DFT results

[r2SCAN meta-GGA] arsenopyrite-type RhP2: bulk modulus = 181 GPa
[r2SCAN meta-GGA] LaMgAu2Ga2 [P-3m1]: plasma frequency = 4.94 eV, rms Fermi velocity = 6.50 ×10⁵ m/s, resistivity times mean free path = 13.6 ×10⁻¹⁶ Ω m², lowest plasma frequency = 3.48 eV, highest plasma frequency = 5.53 eV, resistivity times mean free path along best axis = 11.3 ×10⁻¹⁶ Ω m²
[r2SCAN meta-GGA] radium lutetium fluoride (RaLuF5) [No. 15]: energy above hull = 13 meV/atom, cohesive energy = 5.74 eV/atom, density = 7.69 g/cm³, formation energy with spin-orbit coupling = -4.284 eV/atom
[r2SCAN meta-GGA] Ca-La-Ru compound Ca3La2Ru2 [No. 12]: reflectance (450 nm) = 47 %, reflectance (550 nm) = 50 %, reflectance (633 nm) = 54 %, reflectance (650 nm) = 55 %